According to DD-PBE0 on HSE06 geometries, Tc incorporated on the Al sublattice (Tc_Al) in AlN (charge +2, spin 1, about C3v symmetry, nucleus: Al with 4 N at 1.86 to 1.96 Å, 3.18 Å from the atom with the most spin, mean of 6 alike) has a ²⁷Al CQ of 8.11 MHz and a net unpaired spin inside the atomic Voronoi polyhedron of 0.010 electrons.

At the PBEsol ΔSCF on r²SCAN+rVV10 geometries level, a C atom (bonded to 3 H and N; one of 6 alike) of intact adsorbed ZrCp(NMe2)3 on bare (-111) surface of monoclinic ZrO2 (0.75 nm⁻² coverage) (remark: not checked against measurements) shows a C 1s core-level shift relative to C bonded to 3 H and N in gas-phase ZrCp(NMe2)3 of -0.25 eV.

According to r²SCAN+rVV10, the band of the antisymmetric Sn-Cl stretch of Cl bonded to Sn (2 modes per cell) at the reacting site after the step SnCl4(g) → SnCl3* + Cl* (at two bonded surface atoms (bare Si and bare Si)) on otherwise H-covered Si(110) (1.3 nm² cell) (remark: the product may have lower forms) has a harmonic wavenumber of the lowest mode in the band of 350 1/cm and a harmonic wavenumber of the highest mode in the band of 359 1/cm.

According to r²SCAN+rVV10, the etch step (*Ge)GeH3 + H(g) → *Ge• + GeH4(g) (H• breaking the last Ge-Ge back bond; once the site has reacted with 2 H2) on Ge(110) covered by 1 ML H (one per top Ge atom) (1.36 nm² supercell) has a ZPE correction to the reaction energy (separated reactants → separated products) of 0.15 eV.

At the optB88-vdW//rev-vdW-DF2 level, the surface reaction SiBr3N(CH3)2* → SiBr2N(CH3)2* + Br* over ZrSi2(021), Si-terminated, axes c < a < b (remark: the same calculation in rev-vdW-DF2 missed its lab check) shows an activation energy (Ea) relative to the adsorbed reactant state of 0.28 eV and a transition-state energy relative to the gas-phase reactant of -0.64 eV.

At the r²SCAN+rVV10 on r²SCAN geometries level, one impact of a neutral 5 eV O atom on bare (0001) face of Ru (incidence along the surface normal, lateral distance 0.77 Å to an Ru at the top and 1.30 Å to an Ru 2.0 Å below the top, slab temperature 0 K, at peak projectile force) (remark: not checked against measurements; one trajectory, not a mean) shows a PE vs. resting slab + distant projectile of 2.13 eV.

At the r²SCAN with HSE06 band edges level, Se on O's site in PbZrO3 in Pbam (on the 4f site with 2 Zr neighbours at a mean 2.05 Å, in the growth that favours it most, with chemical potentials relative to the elements of -0.32 eV for Se and -1.47 eV for O) (remark: a lower state may be missing; not checked against measurements) shows a formation energy in the -3 charge state with the Fermi level at the valence band maximum of 13.97 eV, a formation energy in the -4 charge state with the Fermi level at the valence band maximum of 17.54 eV and a formation energy for EF in the middle of the band gap of 2.98 eV.

At the PBE0-D3(BJ) on r²SCAN+rVV10 geometries level, one triplet O2 molecule in amorphous phase of La2Si2O7 (lowest-energy site in one cell, centered 2.35 Å from the nearest atom of the pristine glass, shortest O–O contact 2.45 Å) (remark: not checked against measurements; a learned potential made the glass; the search can miss sites where the gas takes an electron or reacts) shows an E_sol (vs. free gas, < 0 if bound) of 0.55 eV.

According to r²SCAN ΔSCF on r²SCAN+rVV10 geometries, an N atom (in C8H24N4Ta; bonded to 2 C and Ta; accepting an H bond from N; one of 4 alike) of the adsorbed product of the step N-H* + Ta(NMe2)5 → N-Ta(NMe2)4* + HNMe2 on TiN(111), with a full layer of NH in the places of the next N (coverage 1.08 per nm²) (remark: not checked against measurements; an idealized termination; the product may have lower forms) has an initial-state part of the N 1s shift (relative to N bonded to 2 C and Ta in gaseous Ta(NMe2)5, a mean over 5 such atoms, after adding the adsorbate-free surface's work function) of -0.67 eV.

At the r²SCAN level, an Ar interstitial (Ar_i) in cubic Ta in Im-3m (at 1 bar Ar, assuming no compound formation) (remark: not checked against measurements) shows a common logarithm of the equilibrium Ar-to-host atom ratio in solid solution at 100 °C of -123.4, a common logarithm of the equilibrium Ar-to-host atom ratio in solid solution at 400 °C of -71.3 and a common logarithm of the equilibrium Ar-to-host atom ratio in solid solution at 800 °C of -47.1.

According to ωB97M-V/SMD//B3LYP-D4 with 12 explicit outer waters, the water-solvated [Pt(NH3)2(OH)4] complex (octahedral, spin multiplicity 1) has a summed IAO partial charge of the outer waters of -0.42 e.

According to ωB97M-V//ωB97X-D3(BJ), gaseous MoCl2(NCMe)2 (name: bis(acetonitrile)dichloromolybdenum) has a Mo 4d contribution to the orbital occupied by the extra electron in the rearranged anion of 70 %, a Cl 3p contribution to the orbital occupied by the extra electron in the rearranged anion of 19 %, a N 2p contribution to the orbital occupied by the extra electron in the rearranged anion of 8 % and a √⟨r²⟩ for the orbital holding the added electron in the rearranged anion of 1.6 Å.

According to r²SCAN-D4//ωB97X-D3(BJ), the gas-phase abstraction Al(N(CH3)2)3 + O → Al(CH3NCH2)(N(CH3)2)2 + OH (remark: the same calculation in ωB97M-V missed its lab check on activation energies; the saddle lies below the separated products) has a TS enthalpy relative to isolated reactants (triplet surface, T = 298 K) of -250.7 kJ/mol.

According to r²SCAN, Pb on Ga's site in beta-Ga2O3 in C2/m (octahedral Ga site, charge +1) has an on-site force constant of Pb along the softest direction of 19.1 eV/Å², a Pb self-force constant in the principal direction of intermediate stiffness of 26.6 eV/Å² and a Pb self-force constant along the stiffest principal axis of 30.9 eV/Å².

According to ωB97M-V//ωB97X-D3(BJ), the gas-phase dissociative ionization e⁻ + Ru(vtms)(CO)4 → Ru(CO)4 + SiMe3(vinyl)⁺ + 2 e⁻ (vtms: vinyltrimethylsilane) (remark: not checked against measurements) has a thermochemical threshold at 0 K of 10.39 eV.

According to PBE0-D4//rev-vdW-DF2, gaseous Al2(NMe2)4(Me)2 in the saturated vapor over solid Al2(NMe2)4(Me)2 (hypothetical molecular crystal built by substitution in the Ga analogue's structure, P21/c, 4 f.u. in the primitive cell, crystallographic disorder replaced by an ordered arrangement) (remark: the same calculation in rev-vdW-DF2 missed its lab check on differences between like compounds; melting and decomposition are ignored; this method overstates metal-organics' vapor pressures, on average over tenfold) has a molar fraction at a saturation vapour pressure of 1 Torr of 1.

At the PBEsol on HSE06 geometries level, the Ga–K complex (Ga_Si–K_i) in α-quartz SiO2 (charge +1, spin 1/2, about C1 symmetry, nucleus: Ga with 4 O at 1.75 to 1.93 Å, part of the defect, 1.93 Å from the atom with the most spin) (remark: HSE06, which gave the structure, may spread the hole too far; the isotropic part lacks core polarization) shows an isotropic hf interaction constant a of ⁶⁹Ga of -60.0 MHz and an axial hyperfine coupling constant b of ⁶⁹Ga (with A∥ = a + 2b) of -0.78 MHz.

According to r²SCAN + T-matrix, interstitial Mg in zinc-blende InP in F-43m (charge +2) (remark: not checked against measurements; the defect's scattering is probably a little low; a charged defect's resonance can depend on the cell's size) has a minimum resonant phonon-scattering frequency, sharp or broad, from the phase shifts δ(ω) of 2.9 THz.

According to r²SCAN on HSE06 geometries, P on N's site next to interstitial N in wurtzite GaN in P63mc (charge 0, spin 1/2, about Cs symmetry, nucleus: Ga with 4 N at 1.91 to 1.96 Å, 4.7 Å from the atom with the most spin, mean of 2 alike) has a ⁶⁹Ga nuclear quadrupole coupling eQV_zz/h of 8.03 MHz and a net unpaired spin inside the atomic Voronoi polyhedron of 0.004 electrons.

According to PBEsol on r²SCAN+rVV10 geometries, a (111) slab in vacuum with 5 cation layers cut from bulk rhombohedral HfO2 (space group R3) (indexed on a 5.1 × 5.1 × 5.1 Å cell, with 2 × (O replaced by 2 F) on each face per 44 Å² cell, faces named by its polarization as cut) (remark: not checked against measurements; the film left that phase as it relaxed, and what it became depends on the search) has an area-normalized excess energy ΔE/2A (average of both faces, relative to the crystal and free HF and H2O at 0 K) of -0.511 J m-2, an energy with respect to the bulk monoclinic (P21/c) phase and isolated HF and H2O molecules at 0 K of 51.9 meV per cation and an electron potential energy in vacuum outside the positive polar surface minus that outside the negative one of 0.00 eV.

According to r²SCAN+rVV10//rev-vdW-DF2, the dissociation of adsorbed Si3H8 into adsorbed SiH3SiHSiH3 and H on PF3-precovered Ni/Si-terminated NiSi(111) (2.6 PF3/nm²) (supercell area of 1.16 nm²) (remark: the same calculation in rev-vdW-DF2 missed its lab check on clean surfaces' barriers; an adsorbed state may be short-lived) has an activation energy (Ea) relative to the adsorbed reactant state of 0.12 eV.

According to optB86b-vdW on r²SCAN geometries, Fe impurity in cubic RhAl in Pm-3m (element-rich limits at μi = μi(pure element) or where a vacancy formation energy reaches zero, other compounds neglected) (remark: the same calculation in r2SCAN missed its lab check; this route is in doubt) has a Q (V_Rh mechanism, equilibrium, Rh-rich, from the most stable site) of 6.79 eV and an activation energy for Rh-vacancy-mediated diffusion at equilibrium under Al-rich conditions, referenced to the most stable site of 3.86 eV.

According to r²SCAN+rVV10, one triplet O2 molecule in silicon-rich hydrogenated amorphous silicon nitride (SiN:H) with 13% H (modelled as Si52N56H16) (at one cell's lowest site, centred 2.04 Å from the nearest atom of the undisturbed glass, closest contact O to H 2.13 Å, at rest) (remark: the glass is a bond-switching model; the search can miss sites where the gas takes an electron or reacts) has a net Bader charge on the molecule of -0.08 e, a fraction of the free-molecule spin retained on the molecule of 0.97, an intramolecular bond length of 1.228 Å, a maximum atomic displacement of the glass of 0.48 Å and an E_strain (glass) of 0.09 eV.

At the B3LYP-D4/C-PCM level, the second intermediate in the aqueous cleavage of the Si-Si bond of SiF-Si at a corner of a ten-atom cage cut from silicon and capped with H, as on a (111) face (a cluster model of silicon) by acid hydrolysis with H3O⁺ (3 further explicit waters, etchant at 1 mol/L, associative path; at this point: with the bond broken and a new group on the center) shows a Si–Si distance to the leaving group of 4.116 Å, a Si-O bond length (entering group) of 1.662 Å and a ∠(new bond, bond to LG) of 43 degrees.

According to HSE, Mn incorporated on the Hf sublattice (Mn_Hf) in HfZrO4 in Pc (polar orthorhombic phase, Hf and Zr in alternate (001) planes, charge -1, spin 2, about C1 symmetry, nucleus: O with 1 Mn at 1.93 Å, 1 Hf at 2.14 Å and 1 Zr at 2.19 Å, 1.93 Å from the atom with the most spin) has a ¹⁷O hyperfine coupling (Axx + Ayy + Azz)/3 of 0.93 MHz, an anisotropic part b of the ¹⁷O hyperfine interaction (A∥ = a_iso + 2b) of 2.36 MHz, a ¹⁷O nuclear quadrupole coupling e²Qq/h of -3.75 MHz, a quadrupolar asymmetry parameter ηQ of 0.76, a net unpaired spin inside the atomic Voronoi polyhedron of 0.003 electrons and a s-orbital spin population in the atom's PAW sphere of -0.001 electrons.

According to r²SCAN, Na/Ga co-doped rocksalt ZnO with 4.17% Na and 4.17% Ga on the cation sites (0 GPa, Zn44Na2Ga2O48 quasirandom supercell, single configuration) (remark: not checked against measurements) has a unit-cell parameter a of 4.273 Å.

According to PBEsol + Landauer transport, Mo substituting for Al at the Σ5 (310)[001] symmetric tilt grain boundary in θ-CuAl2 (solute coverage of 2.2 nm⁻²) (remark: the same calculation in r2SCAN missed its lab check on pure metals' clean boundaries; may include another fault beside the boundary; may not be converged) has a ΔRA relative to the clean boundary of 0.498 fΩ m², an AR of 0.945 fΩ m², an electron reflection coefficient R (mean) of 47.5 % and a Landauer–Büttiker conductance per unit area of 0.5022 ×10¹⁵ S/m².

At the r²SCAN level, an O atom (bonded to 1 Ga and 2 Zn; 3.54 Å from the defect) at an O vacancy holding one H (charge -1; as H on metal; the missing O was bonded to 2 Ga and 2 Zn; nearest metals Zn at 1.8 Å, Zn at 2.2 Å, Ga at 2.7 Å, Ga at 3.1 Å and Ga at 3.4 Å) in amorphous 1:3:6 indium-gallium-zinc oxide (remark: such values missed their lab check; a learned potential made the glass; it may ionize in a larger cell; metals trap two of the electrons, and in HSE06 such forms are almost never as stable as charge +1; the sign means little, as η is near 1) shows a ¹⁷O quadrupole coupling constant (C_Q) of 4.25 MHz and a ηQ of 0.90.

At the r²SCAN level, a Zn atom (bonded to 4 O at 1.93 to 2.12 Å) (the higher in coupling of 2 such) in amorphous Ga-Zn-O with Ga:Zn = 1:5 (defect-free, melt-quenched sample 5) (remark: such values missed their lab check; a learned potential made the glass) shows an electric quadrupole interaction constant C_Q(⁶⁷Zn) of 27.7 MHz and a ηQ of 0.56.

At the LAK on r²SCAN geometries level, a Ga atom (bonded to 4 O; to 5 O without the defect; 2.24 Å from the defect) at an O vacancy holding one H (charge -1; as H on metal; the missing O was bonded to 1 In and 2 Ga; nearest metals Ga at 1.6 Å, In at 1.7 Å, Ga at 2.2 Å, Ga at 3.3 Å and In at 3.4 Å) in amorphous In-Ga-O with In:Ga = 1:5 (remark: such values missed their lab check; a learned potential made the glass; metals trap two of the electrons, and in HSE06 such forms are almost never as stable as charge +1; includes a lasting rearrangement of the glass) shows a gallium-71 quadrupolar coupling C_Q of 25.1 MHz.

At the binary-encounter-Bethe (BEB) theory on G0W0 levels//ωB97X-D3(BJ) level, gaseous Zn(acac) (name: (acetylacetonato)zinc) (remark: not checked against measurements) shows a total electron ionization cross section at 50 eV of 16.6 Å², a total electron ionization cross section at 70 eV of 18.0 Å², a total electron ionization cross section at 100 eV of 18.0 Å², a total electron ionization cross section at 200 eV of 15.3 Å², a total electron ionization cross section at 500 eV of 9.62 Å² and a total electron ionization cross section at 1000 eV of 6.05 Å².

At the HSE06 ΔSCF level, a Si atom (bonded to 4 Si at 2.35 to 2.36 Å; 5.8 Å from the defect's centre; 7.2 Å into the Si from the interface) at interstitial H (charge -1; 7.4 Å into the Si from the interface) in a stack of Al2O3 on (001)-oriented Si (remark: atoms' shifts narrowly missed their lab check; one small model of the interface; the frozen core made Si's shifts 12% too large in test molecules) shows a ΔEB(Si 2p) referenced to the mean EB inside the Si without the defect of -0.28 eV.